Calculated properties

According to DFT-r2SCAN, In6TiGa11Sb18 [P1, #1] has a largest on-site spin moment of 0.942 μB.

At the DFT-r2SCAN level, the (101) surface of Hf5Co4Pd [P4/mmm, #123] (9.2 Å thick film) shows a largest on-site spin moment of 1.523 μB.

According to DFT-HSE06, Ga_Co⁰ in CrCo2GaC [P4/mmm, #123] (30-atom simulation cell) has a largest on-site spin moment of 2.098 μB.

According to vdW-DF-cx, In2V2O7 [C2/m, #12] has a largest on-site spin moment of 0.929 μB.

At the r2SCAN+rVV10 level, the (010) surface of Mn2SbVO6 [P21/c, #14] (5.4 Å thick film) (remark: not the ground state) shows a largest on-site spin moment of 4.256 μB.

According to DFT-HSE06, Ga_Cd (site 1 of 2) in MgCd3Te4 [I-42m, #121] (1-in-12 replacement) has a largest on-site spin moment of 0.207 μB.

At the DFT (LDA) level, v_Si⁰ (site 2 of 12) in SnGe3Si12 [P1, #1] (48-atom simulation cell) shows a largest on-site spin moment of 0.000 μB.

At the r2SCAN+rVV10 level, Cu4CoSn2S7 [C2, #5] (remark: not the ground state) shows a largest on-site spin moment of 2.290 μB.

At the DFT-r2SCAN level, Nb substituting for Hf in HfGaF5 [C2/c] (1 in 4) (remark: doubtful: differences from other cells or methods may come from unequal k-meshes, smearings or other settings) shows a largest on-site spin moment of 0.538 μB.

At the N12-SX level, the (110) surface of NiTaO4 [I41md, #109] (7.0 Å thick film) shows a largest on-site spin moment of 0.939 μB.

At the HISS level, the (001) surface of MnAsSe [P21/c, #14] (5.3 Å thick film) shows a largest on-site spin moment of 4.024 μB.

At the r2SCAN+D3(BJ)-ATM level, beta-copper tetraborate shows a largest on-site spin moment of 0.734 μB.